Calculations on a surface Ni atom (bonded to 4 Si, and to C of the adsorbate; 0.1 Å above the adsorbate-free surface's top heavy atom) beside intact adsorbed Co(CO)3(NO) on bare, unpassivated NiSi(010) (space group No. 62, Pnma setting, b shortest) (coverage 0.89 × 10¹⁴ cm⁻²) with PBEsol ΔSCF on r2SCAN+rVV10 geometries (remark: its lab check passed, but had no case like this; the thin slab distorts; the surface is metastable, as it has a lower form; partly dissociated, with a bond stretched by over 18%; a bond of the surface opens) yield a core-level Ni 2p3/2 binding-energy shift (relative to the substrate's own line) of -0.42 eV.